Calculated properties

1. thermal ALD of Ru on Ru(0001) from Ru(acac)3, then AlH3(N(CH3)3), doses: 10 Pa for 2 s then 100 Pa for 10 s, with 5 s purges, acac: acetylacetonate: a mean-field microkinetic model on RPBE//rev-vdW-DF2 (worse than guessing on published processes) (remark: this model missed its lab check; the model has no sink for the precursor's carbon, so any that stays limits growth; no growth of Ru, with solid AlN favoured; that may be false, as this functional puts deposition too far uphill; the co-reactant alone keeps depositing its own metal) net Ru atom uptake per ALD cycle at 100 °C 0.00 atoms/nm²
2. atomic H adsorbed on AlN(10-10), with one OH on each top Al and one H on each top N, coverage 1.08 per nm²: r2SCAN+rVV10 (remark: the surface is metastable, as it has a lower form) surface preparation energy (distortion to the adsorption geometry) 0.00 eV, adsorbate-slab interaction energy, excluding deformation energies -0.12 eV, nonlocal dispersion contribution to the adsorption energy -0.04 eV, zero-point vibrational energy difference upon adsorption 0.03 eV, largest harmonic wavenumber of the adsorbed species 245 cm^-1
3. the reaction AlBr* + H* → Al* + HBr* on Al-terminated Al3Ta(110): harmonic transition-state theory on rev-vdW-DF2 (remark: this method missed its lab check on barriers; the surface itself rearranges; only an estimate, as no saddle converged) log10 of the forward reaction rate per site in s⁻¹ at unit coverages and 200 °C 2.6, log10 of the forward reaction rate per site in s⁻¹ at unit coverages and 300 °C 4.7, log10 of the forward reaction rate per site in s⁻¹ at unit coverages and 400 °C 6.2
4. Mg-Hf co-doped wurtzite GaN with 8.33% Mg and 8.33% Hf on the cation sites, (0001) film at +2% biaxial strain, one quasi-random Ga40Mg4Hf4N48 cell: r2SCAN+rVV10 (remark: not checked against measurements) a lattice parameter 3.293 Å, unit-cell parameter c 5.120 Å
5. Ge-O scission by H3PO4 (aqueous, Ge cluster model Ge(GeH3)3-OH), 3 further explicit waters, etchant at 1 mol/L, associative path: ωB97M-V/SMD//B3LYP-D4 (remark: this method missed its lab check; no saddle was found, so a constrained structure stands in for it) E_el(TS1, Ge-O formation) − E_el(separated reactants) -15.4 kJ mol⁻¹
6. Au self-diffusion along the Σ7 (321)[-111] symmetric tilt grain boundary in fcc Au: DFT-PBEsol (remark: the same calculation in r2SCAN missed its lab check) diffusion activation energy along [-111], including any defect formation 0.63 eV, diffusion activation energy along [1-45], including any defect formation 0.81 eV
7. conversion of MoOCl4* and H* into MoOCl3* and HCl* over the silicon-terminated (10-11) facet of hexagonal MoSi2: harmonic transition-state theory on optB88-vdW//rev-vdW-DF2 (remark: the same calculation in rev-vdW-DF2 missed its lab check on barriers; only an estimate, as no saddle converged) log10 of the forward reaction rate per site in s⁻¹ at unit coverages and 200 °C -6.4, log10 of the forward reaction rate per site in s⁻¹ at unit coverages and 300 °C -2.9, log10 of the forward reaction rate per site in s⁻¹ at unit coverages and 400 °C -0.4, log10 of the reverse reaction rate per site in s⁻¹ at unit coverages and 300 °C 0.5
8. corundum (alumina), aluminum–oxygen divacancy (Va_Al–Va_O), in its lowest form at each charge: DFT (r2SCAN) (remark: not checked against measurements) lowest principal value of the force dipole tensor at defect charge q = -1, Fermi level at the top of the valence band (positive when it dilates the crystal) 1.7 eV, P_2 (principal elastic dipole components ordered P_1 ≤ P_2 ≤ P_3, positive = expansive), q = -1, E_F = E_VBM 5.4 eV, P_1 in the -1 charge state for E_F = E_v (elastic dipole principal values ordered P_1 ≥ P_2 ≥ P_3, positive for dilatation of the crystal) 13.3 eV
9. B33 TiNi [Cmcm], r2SCAN structure, axes a < c < b: PBEsol + Boltzmann transport with a constant mean free path (remark: the same calculation in r2SCAN missed its lab check) normal Hall coefficient at 295 K (low field along a, negative for n-type conduction) -4.31 ×10⁻¹⁰ m³/C, 295 K ordinary Hall coeff. (low field, B along b, − for electrons, + for holes) 4.88 ×10⁻¹⁰ m³/C, normal Hall coefficient at 295 K in a weak magnetic field parallel to c (negative for n-type conduction) -3.71 ×10⁻¹⁰ m³/C, ordinary Hall effect (OHE) coefficient averaged over orientations at 295 K (weak field, negative for electrons) -1.05 ×10⁻¹⁰ m³/C
10. 4H-silicon carbide, nitrogen–vacancy defect pair (N_C–Va_Si), 4H polytype, charge 0, spin 3/2, on the hexagonal site of C and the quasi-cubic site of Si, about Cs symmetry: hybrid DFT (HSE06) (remark: a state with opposed spins is lower; not HSE06's ground state) integrated spin density summed over all C sites 2.79 electrons, integrated spin density summed over all N sites 0.05 electrons, integrated spin density summed over all Si sites 0.17 electrons
11. Si-Si bond-breaking attack of HF2⁻(aq) on the Si(OH)2F-SiH3 cluster model of silicon, 3 further explicit waters, etchant at 1 mol/L, associative path: DLPNO-CCSD(T)/CBS//B3LYP-D4 plus ωB97M-V/SMD solvation (remark: this method missed its lab check; the change with temperature is unreliable) log10 k (Eyring, per bond, k in s⁻¹, 80 °C, 1 M etchant) 1.2
12. Ga on Ta's site in amorphous Ta2N, mean over sites: PBEsol on r2SCAN geometries (remark: not checked against measurements; a learned potential made the glass) substitutional defect formation energy (bulk Ga and bulk Ta reservoirs) 1.58 eV